First-principles data

formula; symmetry; system; method; result
Ba2ZrTiS6; P-3m1, trigonal; -; PET-OMat-S (machine-learned potential); formation energy per atom -1.71 eV/atom
Sc2AlN3; P-3m1, trigonal; uniaxially strained by +1% along [11-20]; PBEsol; calculated Eg 0.19 eV
CuS; P42/mmc; -0.5% uniaxial strain along [110]; MACE-MPA-0 (machine-learned potential); "E_strain 0.027 meV per atom; axial stress under uniaxial loading (tensile positive) -0.101 GPa"
Cu2InGaO4; P-3m1, trigonal; -; rSCAN; formation energy per atom -1.37 eV/atom